First-principles data

bare Mo(110) slab, Cl atom (in ClH2Si; bonded to Si) of the adsorbed product of the step SiH2Cl2 → SiH2Cl* + Cl*, adsorption density 0.89 nm⁻²; RPBE ΔSCF on r²SCAN+rVV10 geometries (remark: not checked against measurements; the product may have lower forms); Cl 2p3/2 core-level shift (CLS) from Cl bound to Si in gas-phase SiH2Cl2 after conversion to the vacuum scale by adding the adsorbate-free surface's work function -2.63 eV